YSc6InN8 [C2/m] by PET-MAD-S 1.6 (machine-learned potential) (remark: without LO-TO splitting) → highest Γ-point phonon frequency 638 1/cm
CoPt2Cu [No. 160] by EAM (force field) → shear modulus (VRH average) 59.34 GPa, Young's modulus (Voigt–Reuss–Hill average) 161.4 GPa, elastic stiffness c11 299.1 GPa, elastic stiffness c12 163.4 GPa, elastic stiffness c13 132.3 GPa, elastic stiffness c33 284.0 GPa